Simulation summary

formula; space group; case; functional; remark; result
CsHO; Cmc21; -; HSE06+BSE; -; "electron–hole binding energy of the lowest direct excitonic state 0.642 eV; refractive index n at 589 nm with electron-hole interaction 1.789"
Cd2HgSSe2; No. 156; -; DFT-r2SCAN; -; orientationally averaged effective hole mass (harmonic average) 0.131 m0
lonsdaleite germanium; -; shear strain of +4.5% between the [0001] and [11-20] directions; B1WC; doubtful: the run may have ended in a false, metastable or unconverged electronic or spin state; theoretical bandgap energy 0.17 eV
SrAu2AgAl2; C2/m; -; DFT-PBEsol; -; volume 20.7 A^3/atom
GaSH; No. 187; -; DFT-PBEsol; -; "density of states within about 0.2 eV of the Fermi energy 0.300 states/eV per atom; mean Fermi velocity ⟨vF⟩ 7.245 10⁵ m/s"
In2Al3P2Sb3; No. 160; -; PET-OMat-S (machine-learned potential); -; bulk modulus B 51 GPa
Mg2Cd2Hg2TeS5; C2; -; DFT-HSE06; -; lowest zone-center optical phonon frequency (negative if imaginary) 24.05 1/cm
SnSi4Ge2C; No. 8; (001) biaxial strain, ε = -1.5%; DFT (LDA); doubtful; strain energy per atom 3.860 meV per atom
MgPdCuSi; No. 216; -; GAM; -; "density of states within about 0.2 eV of the Fermi energy 0.254 states/eV per atom; mean Fermi velocity ⟨vF⟩ 9.780 10⁵ m/s; Hill-averaged shear modulus GH 64.38 GPa; Hill Young's modulus EH 168.1 GPa; elastic stiffness c11 183.6 GPa; elastic stiffness c12 123.9 GPa"
AgCu2SbTe4; No. 121; (110) biaxial strain, ε = +1.5%; r2SCAN+D3(BJ); -; "density of states within about 0.2 eV of the Fermi energy 0.178 states/eV per atom; strain energy per atom 3.494 meV per atom; mean in-plane stress (negative in compression) 1.280 GPa"
Nb2Co5Rh; No. 139; -; DFT-r2SCAN; -; theoretical bandgap energy 0.00 eV
Sc4In2AlN7; R3m; -; DFT-PBEsol; without LO-TO splitting; highest optical phonon frequency at Γ 661 1/cm
Ta2WSiC4; No. 156; (0001) biaxial strain, ε = +1.6%; DFT-HSE06; -; lowest zone-center optical phonon frequency (negative if imaginary) 55.06 1/cm
Ta5Cu; No. 123; -; DFT-HSE06; -; density of states within about 0.2 eV of the Fermi energy 0.861 states/eV per atom
In5P4As; No. 44; -; DFT (LDA); -; volume 25.1 A^3/atom
Pb4STe3; No. 12; -0.75% [010] uniaxial strain; DFT-r2SCAN; -; "maximum first-shell bond length around lead 3.265 Å; average transverse strain 0.239 %"
Mg3ZnO4; No. 12; (100) biaxial strain, ε = +0.75%; HSEsol; -; theoretical bandgap energy 4.95 eV
TiSnPtS6; R3; +1.2% biaxial strain in the (0001) plane; r2SCAN+D3(BJ); "doubtful: the cells may differ in a second way, such as a distortion that only some of them made, so their differences needn't come from the stated change; without LO-TO splitting"; highest optical phonon frequency at Γ 327 1/cm
Ti8ZnPt3; No. 12; -; PBEsol+DMFT; -; "largest long-lived d-shell local moment in the paramagnetic state 0.124 μ_B; largest instantaneous d-shell magnetic moment 1.649 μ_B; m*/m_band 1.139"
Mg2Zn3O5; Imm2; -; DFT (LDA); -; volume 11.6 A^3/atom
Al4Pt2GaGe; No. 187; -; DFT-PBEsol; -; lowest zone-center optical phonon frequency (negative if imaginary) -86.85 1/cm
BaCu4As2; No. 65; under an applied pressure of 5 GPa; DFT-r2SCAN; -; density of states within about 0.2 eV of the Fermi energy 0.371 states/eV per atom
YTiGe; No. 129; -; DFT-PBEsol; -; ΔHf -0.76 eV per atom
Rb4HCl2Br; No. 10; -0.5% [100] uniaxial strain; DFT-PBEsol; -; volume 34.8 A^3/atom
MoIr2Al; No. 123; -; vdW-DF-C09; doubtful: it includes the strain energy of another functional's geometry; ΔHf -0.63 eV per atom
Mg2ScPd3; P4/mmm; -; DFT-r2SCAN; -; volume 16.5 A^3/atom
scheelite-type zirconium silicate; -; (001) in-plane biaxial strain of +2.4%, no out-of-plane cell relaxation; GLLB-SC; -; theoretical Eg^dir 7.293 eV
SrRuIrAs2; No. 119; constrained to the BaRuIrAs2 lattice; DFT-PBEsol; -; ρ0λ along c 25.50 10⁻¹⁶ Ω m²
Ba2Ca2SiGeS8; No. 6; -; DFT-r2SCAN; -; "calculated density 3.333 g/cm^3; average nearest-neighbour interatomic distance 2.389 Å; a-axis length 6.598 Å; lattice constant b 6.732 Å; unit cell dimension c 8.388 Å; β (conventional cell) 107.8 °"
Ba2IrZnO6; No. 225; under an applied pressure of 6 GPa; DFT-PBEsol; not the ground state; lowest zone-center optical phonon frequency (negative if imaginary) 114.6 1/cm
silver gallium telluride; No. 122; (110) biaxial strain, ε = +3%; rev-vdW-DF2; without LO-TO splitting; highest optical phonon frequency at Γ 194 1/cm
Tl2NiBr5; No. 107; -; DFT-HSE06; -; theoretical bandgap energy 0.98 eV